DFT results

ZnPbSSe [P3m1], at 2 GPa; PET-OMat-S (machine-learned potential); volume: 27.7 Å³ per atom
ReMo3S7Se [P3m1], +2% biaxial strain in the (0001) plane; PBE+D3(BJ); net magnetic moment: 0.04 μB per atom
SrMn2As2 [P-3m1], +2% biaxial strain in the (0001) plane, other dimensions held; r2SCAN (remark: not the ground state); net magnetic moment: 1.70 μB per atom
AlScY6N8 [C2/m]; r2SCAN; formation energy: -1.81 eV per atom
Cd3Ga2Ge3C2 [P-6m2], at 3 GPa; PBEsol; volume: 18.0 Å³ per atom
MgB2H8 [P4_2nm], +1% biaxial strain in the (100) plane, other dimensions held; r2SCAN; mean distance to the nearest neighbour: 1.290 Å; shortest distance from B to its first shell of neighbours: 1.206 Å; longest distance from B to its first shell of neighbours: 1.222 Å
TaTi2KO6 [P4mm], at 5 GPa; AM05 (remark: not the ground state); net magnetic moment: 0.14 μB per atom
NbNa3O8 [I-42m]; PW91 (remark: doubtful); hole mass (harmonic mean over directions): 6.088 m_e